Calculated properties

Formula & Space group & Method & Reflectance (450 nm) [%] & Reflectance (550 nm) [%] & Reflectance (633 nm) [%] & Reflectance (650 nm) [%] \\
\hline
Cu₃TiTe₂Se₂ & Cmm2, No. 35 & DFT (r2SCAN) & 32 & 36 & 28 & 26 \\
Ta₂WRh₉ & P4/mmm, No. 123 & DFT (r2SCAN) & 65 & 64 & 63 & 63 \\
Y8InSb3Te4 & R-3m & r²SCAN+rVV10 & 33 & 34 & 29 & 28 \\
LaCu₁₃ & Fm3̄c, No. 226 & DFT (r2SCAN) & 58 & 56 & 66 & 69 \\
Ba₂CuAu₆Ga & R3̄m, No. 166 & DFT (r2SCAN) & 47 & 58 & 51 & 50 \\
Ag₄Al₅ & Cm, No. 8 & DFT (r2SCAN) & 76 & 76 & 76 & 76 \\
Pt6ZnGa & P4/mmm & DFT (r2SCAN) & 64 & 62 & 58 & 57 \\
Dy₃Ir₃Ga₈ & Immm, No. 71 & DFT (r2SCAN) & 48 & 51 & 49 & 49 \\
Pd₈Cu₂Te & C2/m, No. 12 & DFT (r2SCAN) & 58 & 62 & 64 & 64 \\
Ta₁₂Sn₃As & Pmmm, No. 47 & DFT (r2SCAN) & 53 & 55 & 57 & 57 \\
CsCl-type ErSb & - & r²SCAN+rVV10 & 42 & 37 & 25 & 25 \\
Y₄BiSe₃ & Cmmm, No. 65 & r²SCAN+rVV10 & 27 & 24 & 31 & 32 \\
Ba₂ZnPtO₆ & Fm3̄m, No. 225 & DFT (r2SCAN) & 15 & 9 & 25 & 27 \\
Ni₃Ga₇ & Im3̄m, No. 229 & DFT (r2SCAN) & 62 & 62 & 58 & 59 \\
Pd3Bi2P & Cmcm & DFT (r2SCAN) & 59 & 63 & 60 & 60 \\
Pd₂Si & Pnma, No. 62 & DFT (r2SCAN) & 50 & 54 & 54 & 54 \\